DFT results

monoclinic yttrium orthoniobate, at 5 GPa by PET-OMAD-S (machine-learned potential) → enthalpy relative to the P$\bar{4}$m2 phase -186.4 meV/atom